{"formula": "Cd7ZnS5Se3", "sg": "P3m1", "case": "As substituting for Se (site 1 of 3), 1 in 9", "xc": "DFT-PBEsol", "ΔE_sub [eV]": 1.9}
{"formula": "trigonal KLi2AcBi2", "sg": "P-3m1, #164", "case": "palladium-for-lithium substitution, sublattice concentration 1/8", "xc": "r2SCAN+D3(BJ)+SOC", "remark": "doubtful", "ΔE_sub [eV]": 0.6}
{"formula": "cubic Nb3Ru", "sg": "Fm-3m, #225", "case": "hafnium-for-niobium substitution (next to 8 Nb), sublattice concentration 1/24", "xc": "DFT (r2SCAN)", "ΔE_sub [eV]": 0.6}
{"formula": "triclinic Mg13Ag2", "sg": "P-1, #2", "case": "copper-for-silver substitution, sublattice concentration 1/6", "xc": "hybrid DFT (HSE06)", "ΔE_sub [eV]": 0.4}
{"formula": "Ga7As5Sb2", "sg": "Cm", "case": "Te substituting for Sb (site 1 of 2), 1 in 6", "xc": "DFT (LDA)", "remark": "doubtful: it includes the strain energy of another functional's geometry", "ΔE_sub [eV]": 0.2}
{"formula": "tetragonal KNa2VO4", "sg": "I-42m, #121", "case": "cesium-for-sodium substitution, sublattice concentration 1/8", "xc": "r2SCAN+D3(BJ)-ATM", "ΔE_sub [eV]": 0.8}
{"formula": "cubic PtZn7", "sg": "Fm-3m, #225", "case": "nickel-for-platinum substitution, sublattice concentration 1/4", "xc": "DFT (r2SCAN)", "ΔE_sub [eV]": 0.9}
{"formula": "cubic ordered Sr0.125Ca0.875", "sg": "Fm-3m, #225", "case": "yttrium-for-strontium substitution, sublattice concentration 1/4", "xc": "DFT-PBEsol", "ΔE_sub [eV]": 0.4}
{"formula": "cubic Sc2Ir2O7", "sg": "Fd-3m, #227", "case": "chromium-for-iridium substitution, sublattice concentration 1/8", "xc": "DFT (r2SCAN)", "remark": "doubtful: the cells may be in different spin or electronic states, so their differences needn't come from the stated change", "ΔE_sub [eV]": -4.3}
{"formula": "HfNiSi2", "sg": "P4/nmm", "case": "Pt substituting for Ni, 1 in 8", "xc": "DFT-PBEsol", "ΔE_sub [eV]": 0.0}
{"formula": "hexagonal nickel nitride", "case": "zinc-for-nickel substitution, sublattice concentration 1/18", "xc": "MACE-MPA-0 (machine-learned potential)", "ΔE_sub [eV]": 0.1}
{"formula": "monoclinic Sn3Ge4S3Se4", "sg": "Cm, #8", "case": "lithium-for-germanium substitution (site 2 of 4), sublattice concentration 1/12", "xc": "SOGGA", "remark": "doubtful: it includes the strain energy of another functional's geometry", "ΔE_sub [eV]": -1.5}
{"formula": "CdHg2STe2", "sg": "Cm", "case": "Zn substituting for Cd, 1 in 6", "xc": "DFT-PBEsol", "ΔE_sub [eV]": -0.1}
{"formula": "Cu2CdGeS3Se", "sg": "Cm", "case": "Ag substituting for Cd, 1 in 4", "xc": "DFT (LDA)", "remark": "doubtful: it includes the strain energy of another functional's geometry", "ΔE_sub [eV]": 1.0}
{"formula": "tetragonal MgAl2Se4", "sg": "I-4, #82", "case": "iodine-for-selenium substitution, sublattice concentration 1/20", "xc": "PET-OMat-S+D3(BJ) (machine-learned potential)", "ΔE_sub [eV]": 0.8}
{"formula": "AlB2-type molybdenum diboride", "case": "chlorine-for-boron substitution, sublattice concentration 1/16", "xc": "WC", "remark": "doubtful: it includes the strain energy of another functional's geometry", "ΔE_sub [eV]": 4.9}
{"formula": "kesterite CZTS", "case": "rhodium-for-tin substitution, sublattice concentration 1/4", "xc": "MACE-MPA-0+D3(BJ) (machine-learned potential)", "ΔE_sub [eV]": 1.3}
{"formula": "rhombohedral ordered In0.625Ga0.375P0.5As0.5", "sg": "R3m, #160", "case": "antimony-for-phosphorus substitution (site 3 of 4), sublattice concentration 1/12", "xc": "r2SCAN+D3(BJ)", "ΔE_sub [eV]": 0.9}
{"formula": "rhombohedral Sb4Te3", "sg": "R-3m, #166", "case": "silver-for-antimony substitution (3-fold site), sublattice concentration 1/16", "xc": "MACE-MPA-0 (machine-learned potential)", "ΔE_sub [eV]": 0.6}
{"formula": "cubic ScZrRuCo", "sg": "F-43m, #216", "case": "nickel-for-cobalt substitution, sublattice concentration 1/8", "xc": "DFT-PBEsol", "remark": "doubtful: the cells may be in different spin or electronic states, so their differences needn't come from the stated change", "ΔE_sub [eV]": -0.1}
{"formula": "rock-salt SrO", "sg": "Fm-3m", "case": "In substituting for Sr, 1 in 16", "xc": "AM05", "remark": "doubtful: it includes the strain energy of another functional's geometry", "ΔE_sub [eV]": 4.2}
{"formula": "orthorhombic Al3NP2", "sg": "Imm2, #44", "case": "lead-for-aluminum substitution (next to 2 N), sublattice concentration 1/27", "xc": "PET-OMAD-S (machine-learned potential)", "ΔE_sub [eV]": 2.4}
{"formula": "rhombohedral lithium hexafluoroantimonate (LiSbF6)", "sg": "R-3, #148", "case": "zinc-for-lithium substitution, sublattice concentration 1/4", "xc": "WC", "ΔE_sub [eV]": 2.6}
{"formula": "Ta2Si", "sg": "I4/mcm", "case": "Pd substituting for Si, 1 in 8", "xc": "BEEF-vdW", "remark": "doubtful: it includes the strain energy of another functional's geometry", "ΔE_sub [eV]": 1.5}